| formula | space group | functional | average DOS within approximately ±0.2 eV of the Fermi level [states/eV per atom] |
|---|---|---|---|
| Ir3Al5 | P2/m | vdW-DF2 | 0.300 |